Calculated properties

compound, symmetry, case, method, remark, magnetization M [μB/atom]
YFe₆Si₆(101̄1), P6/mmm, 11.1 Å thin film, r2SCAN, -, 1.00
U₂TlSe₆(100), Immm, 3.9 Å thin film, r2SCAN, doubtful, 0.48
MnRhTe, F-43m, -, WC, -, 1.34
SrCoZnP(101), P4/nmm, 3.5 Å thin film, HSEsol, -, 0.31
Ba₂NiB₂O₆(010), C2/m, 7.9 Å thin film, PBEsol, -, 0.18
ScFe₄As₂(100), P4₂/mnm, 10.4 Å thin film, r2SCAN, -, 1.35
CdCoOS(100), P4/nmm, 11.2 Å thin film, PBEsol, -, 0.52
B1 NpS(001), -, 10.8 Å thin film, PBEsol+D4, -, 1.99
Zr₃O, -, "(112̄0)-oriented film, t ≈ 11 Å, outermost Zr atoms replaced with Ti", r2SCAN, -, 0.37
Fe, -, "(0001) film, about 8 Å thick, with In for the outermost Fe", MS0, -, 1.05
Ir₃Co₂(101̄1), R3̄m, 6.9 Å thin film, r2SCAN, -, 0.97
hcp Er(101̄0), -, 6.1 Å thin film, r2SCAN, doubtful, 3.27